Calculated properties

gaseous ZnEt(iPr)⁻ (doublet, anion of: ethyl(isopropyl)zinc) was studied in ωB97X-D3(BJ) (remark: more diffuse functions might bind the anion more; the ion is at best metastable), where its charge on the Zn atom from Hirshfeld population analysis (HPA) equals 0.03 e, its ethyl ligand charge (Hirshfeld) equals -0.51 e, its Hirshfeld charge on the isopropyl group equals -0.52 e, its spin population (Hirshfeld) of the zinc atom equals 0.61, its Hirshfeld spin on the Et ligand equals 0.20 and its Hirshfeld spin population on the isopropyl ligand equals 0.18. Within transition-state theory on HSE06-D3(BJ)//r2SCAN+rVV10, bis(cyclopentadienyl)dimethylhafnium adsorbed on amorphous Si3N4 with 4.3 NH2 and 4.3 NH per nm² (1.16 nm² cell, gas at 10 Pa) (remark: not checked against measurements; one patch of a glass that a learned potential made; the slab has a lower form) is found to have a log10(equilibrium coverage) of the molecularly adsorbed species at 250 °C, as a fraction of sites and with reactions neglected of -5.2. Within CCSD(T)//ωB97X-D3(BJ), the Ti(OH)2 + OH dissociation channel of the isolated Ti(OH)3 molecule (remark: not checked against measurements) is found to have a ΔE_diss(0 K) of 5.23 eV. Within HSE06 on r2SCAN geometries, 3C-SiC (F-43m) with Bi on 6.25% of the C sites (3.0×10²¹ cm⁻³) (periodic array of neutral dopants, at the undoped r2SCAN lattice, no spin-orbit coupling) (remark: not checked against measurements; its carriers are neither clearly free nor bound; the valence band edge is ill-defined) is found to have a computed mean energy of the Bi p level in the gap (above the valence band edge) of 0.31 eV, a computed bottom of the Bi p level in the gap (above the valence band edge) of 0.25 eV, a computed top of the Bi p level in the gap (above the valence band edge) of 0.39 eV, an occupied fraction of the Bi p-like level inside the energy gap of 100 % and a share on Bi of the Bi p level in the gap of 33 %. Within scalar-relativistic CCSD(T), an isolated pair of neutral B and Hg atoms (lowest electronic state found, classical scattering by the repulsive part of the potential, by centre-of-mass energy) (remark: not checked against measurements) is found to have a momentum-transport cross section for collisions at 100 eV of 2.75 Å², a momentum-transport cross section for collisions at 300 eV of 1.61 Å², a momentum-transport cross section for collisions at 1000 eV of 0.775 Å² and a momentum-transport cross section for collisions at 3000 eV of 0.350 Å². Within PBE0-D3(BJ), the gas-phase reaction IrCp(chd) + NH3 → Ir(NH2)(chd) + CpH (chd: 1,3-cyclohexadiene) (remark: not checked against measurements) is found to have a ΔH(298 K) of reaction of 190.4 kJ/mol and an entropy change of the reaction at 298 K and 1 bar of 41 J/(mol K). The removal of one surface atom as SiCl(g) on monolayer Cl-terminated Si(111) (one Cl per top Si atom) after uptake of a further 1.7 Cl atoms per nm² (cell area 1.15 nm²) was studied in HSE06//r2SCAN+rVV10 (remark: not checked against measurements; a rebuilt layer, which a real surface needn't reach; an upper bound; its electronic state is in doubt), where its lowest removal energy found among the sites, with any ligands supplied by the surface equals 5.14 eV. A Zn atom (bonded to 4 O; 3.48 Å from the defect) at an O vacancy holding one H (charge +1; as H on metal; the missing O was bonded to 1 In and 2 Ga; nearest metals Ga at 2.0 Å, In at 2.0 Å, Ga at 2.4 Å, Ga at 3.5 Å and Zn at 3.5 Å) in amorphous 2:3:1 indium-gallium-zinc oxide was studied in r2SCAN meta-GGA (remark: such values missed their lab check; a learned potential made the glass), where its ⁶⁷Zn NQCC (C_Q) equals 27.1 MHz and its electric-field-gradient (EFG) asymmetry η equals 0.41. the aqueous cleavage of the Si-O bond of SiF3-OAs(OH)2 (a cluster model of arsenic-doped oxide) by water (helped by H3PO4) (1 M etchant, 3 more waters treated explicitly, associative channel) was studied in LC-ωPBE-D3(BJ)/SMD//B3LYP-D4 (remark: this method missed its lab check), where its Int3 adduct free energy vs. free reactants (25 °C) equals 21.4 kJ/mol and its relative free energy of the product complex (PC) at 25 °C, with the sum of the isolated reactants set to zero equals 29.6 kJ/mol. Na2In [C2221] (r2SCAN structure, axes a < c < b) was studied in HSE06 + Boltzmann transport with a constant mean free path (remark: the same calculation in r2SCAN missed its lab check; its Fermi surface is small, so slight doping could change this greatly), where its effective carrier density derived from the magnitude of the averaged Hall coefficient at 295 K equals 0.0268 ×10²² cm⁻³ and its Hall mobility at 295 K normalized to a 1 nm mean free path equals 7.21 cm² V⁻¹ s⁻¹. Within LAK on r2SCAN geometries, an In atom (bonded to 5 O at 2.01 to 2.26 Å) in amorphous 3:1:2 indium-gallium-zinc oxide (melt-quench model no. 4, without defects) (remark: such values missed their lab check, which had only other elements; a learned potential made the glass) is found to have a C_Q(¹¹⁵In) of -386 MHz. Within rev-vdW-DF2//r2SCAN+rVV10, the reaction SiMe2(nOct)(NMe2) → C12H28NSi* + H* (by C-H scission; SiMe2(nOct)(NMe2) = (dimethylamino)dimethyl(octyl)silane) on clean (0001) surface of ruthenium (supercell area of 1.57 nm²) (remark: r2SCAN+rVV10 missed its lab check on barriers; crowded by its periodic images) is found to have an energy barrier with respect to the adsorbed state of 0.32 eV and an apparent activation energy relative to the separated reactants of -1.55 eV.